F occupying the oxygen site in amorphous 1:2:1 In-Ga-Zn oxide, on the site of the oxygen atom that had bonds of 1.83, 2.06 and 2.19 Å to Ga, In and Zn, E_F at the bottom of the conduction band, with respect to ½F2 and ½O2 by DD-PBE0 (remark: a learned potential made the glass; not checked against measurements; one site in one model; may include the glass's own relaxation; includes a lasting rearrangement of the glass) => formation energy (charge -1) -0.30 eV
clean (111) facet of Cu, MoCl5 adsorbed on a full inhibitor layer of acetylacetone (enol) (bound by Hacac → C5H7O2* + ½ H2; 2.7 per nm²), cell footprint 1.48 nm², gas pressure set to 10 Pa by transition-state theory on rev-vdW-DF2//r2SCAN+rVV10 (remark: not checked against measurements; the inhibitors move aside, over an unknown barrier; with estimated vibrations) => log10 of the equilibrium fractional coverage by the intact molecule, ignoring reactions (400 °C) 0.0
β-trisilicon tetranitride, (C_N–Si_N) defect complex, charge 0, on the N site with 3 Si at 1.73 Å, atom: Si with 1 C at 1.93 Å and 3 Si at 2.17 Å, part of the defect by HSE06 ΔSCF on r2SCAN geometries (remark: such values missed their lab check; the frozen core may make Si's shifts 10 to 20% too large) => core-level Si 2p binding-energy shift (relative to the perfect crystal) -3.66 eV
hydroxylated monoclinic HfO2(001) with 7.6 bridging OH/nm², reaction O-H* + Hf(NMe2)4 → O-Hf(NMe2)3* + HNMe2 (first ligand exchange), 1.06 nm² simulation cell by ωB97M-V//r2SCAN+rVV10 (remark: r2SCAN+rVV10 missed its lab check on barriers; a barrierless path may exist; a lower path may exist; crowded by its periodic images) => activation barrier (from the adsorbed state) 0.24 eV, transition-state energy (relative to the separated reactants) -2.51 eV, reverse barrier (from the adsorbed products) 0.40 eV
MoCl* dissociation to Mo* and Cl* on Mo(110) at a preadsorbed I coverage of 6.2 nm⁻², periodic surface cell of 1.12 square nanometres by harmonic transition-state theory on r2SCAN+rVV10//rev-vdW-DF2 (remark: the same calculation in rev-vdW-DF2 missed its lab check on clean surfaces' barriers; the barrier may be too high, as the path starts above the reactants' lowest state) => log10 of the forward rate constant in s⁻¹ (200 °C) 5.1, log10 of the forward rate constant in s⁻¹ (300 °C) 6.2, log10 of the forward rate constant in s⁻¹ (400 °C) 7.1, log10 of the backward rate constant in s⁻¹ (300 °C, per site at unit coverages) 5.0
the reaction CH3C(CH)N* → CH3C(C)N* + H* on Al/Ni-terminated NiAl(110) by r2SCAN+rVV10//rev-vdW-DF2 (remark: the same calculation in rev-vdW-DF2 missed its lab check) => activation barrier from the adsorbed reactant 1.00 eV
gaseous NbBr3, name: niobium tribromide by ωB97M-V//ωB97X-D3(BJ) => ground-state spin multiplicity 3
[Bi(C2H3O2)(H2O)6]²⁺ in aqueous solution, dodecahedral, singlet, ligand bound by 2 carboxyl O; ligand, in any protonation state: acetate by B3LYP-D4/C-PCM with 12 explicit outer waters (remark: a structure keeps a stray imaginary mode) => mean bond length from Bi to the ligand's carboxyl O 2.538 Å, mean bond length from Bi to water 2.538 Å, number of hydrogen bonds donated to the outer waters 12, number of hydrogen bonds accepted from the outer waters 5